DFT results

Q: What does ωB97M-V//ωB97X-D3(BJ) give for the gas-phase dissociative ionization e⁻ + InCl2(dmae) → InCl(dmae)⁺ + Cl + 2 e⁻ (dmae: 2-dimethylaminoethoxo) (remark: not checked against measurements)?
A: The reaction threshold energy from thermochemistry at 0 K is 10.60 eV.

Q: What does PBE0-D3(BJ)//ωB97X-D3(BJ) give for the SnCl2⁺ + Br + 2e⁻ channel in electron ionization of gaseous SnCl2Br (remark: not checked against measurements)?
A: The reaction threshold energy from thermochemistry at 0 K is 11.29 eV.

Q: What does B2GP-PLYP-D3(BJ)//ωB97X-D3(BJ) give for the gas-phase dissociative electron attachment e⁻ + SiMe3(OCH2CF3) → SiMe3⁻ + OCH2CF3 (remark: not checked against measurements)?
A: The reaction threshold energy from thermochemistry at 0 K is 4.38 eV.

Task: estimate the ωB97M-V//ωB97X-D3(BJ) result for the gas-phase reaction e + CrOCl → CrCl + O⁺ + 2e (remark: not checked against measurements).
Answer: reaction threshold energy from thermochemistry at 0 K 18.43 eV

Q: What does r2SCAN-D4//ωB97X-D3(BJ) give for the gas-phase ion-pair formation e⁻ + AlBr3(thf) → AlBr2(thf)⁺ + Br⁻ + e⁻ (thf: tetrahydrofuran) (remark: not checked against measurements)?
A: The reaction threshold energy from thermochemistry at 0 K is 6.89 eV.

Q: What does ωB97M-V//ωB97X-D3(BJ) give for the gas-phase ion-pair formation e⁻ + SnH(NMe2)2 → Sn(NMe2)2⁺ + H⁻ + e⁻ (remark: not checked against measurements)?
A: The reaction threshold energy from thermochemistry at 0 K is 7.52 eV.

Q: What does r2SCAN-D4//ωB97X-D3(BJ) give for the gas-phase ion-pair formation e⁻ + EtNH2 → C2H5⁺ + NH2⁻ + e⁻ (parent molecule: ethylamine) (remark: not checked against measurements)?
A: The reaction threshold energy from thermochemistry at 0 K is 10.99 eV.

Q: What does r2SCAN-D4//ωB97X-D3(BJ) give for the gas-phase ion-pair formation e⁻ + Rh(CO)(PMe3) → Rh(PMe3)⁻ + CO⁺ + e⁻ (remark: not checked against measurements)?
A: The reaction threshold energy from thermochemistry at 0 K is 15.41 eV.

Task: estimate the r2SCAN-D4//ωB97X-D3(BJ) result for the gas-phase dissociative electron attachment e⁻ + Ru(allyl)Cl(CO) → RuCl(CO)⁻ + allyl (remark: not checked against measurements).
Answer: reaction threshold energy from thermochemistry at 0 K 0.75 eV

Task: estimate the B2GP-PLYP-D3(BJ)//ωB97X-D3(BJ) result for the reaction TaHCl4(g) + e⁻ → TaCl4⁻(g) + H(g) (remark: not checked against measurements; a ground state's spin is unsure).
Answer: reaction threshold energy from thermochemistry at 0 K 0.70 eV

Q: What does ωB97M-V//ωB97X-D3(BJ) give for the reaction CrO2(NH2)2(g) + e⁻ → CrO(NH2)2⁻(g) + O(g) (remark: not checked against measurements; unsure, as CCSD(T) disagrees; the double hybrid and the other functionals disagree; a structure keeps a stray imaginary mode)?
A: The reaction threshold energy from thermochemistry at 0 K is 2.86 eV.

Q: What does r2SCAN-D4//ωB97X-D3(BJ) give for Cl⁻ production by DEA to gas-phase PtOCl with PtO as the neutral fragment (remark: not checked against measurements; a ground state's spin is unsure)?
A: The reaction threshold energy from thermochemistry at 0 K is -0.05 eV.